Simulation summary

With r2SCAN+rVV10, we obtain for cubic As4 Bi3 Sb1 (Pm-3m) an absorption of a small sphere in water (400 to 700 nm) of 2.2 μm²/μm³ and an absorption of a small sphere in water (700 to 1350 nm) of 0.57 μm²/μm³.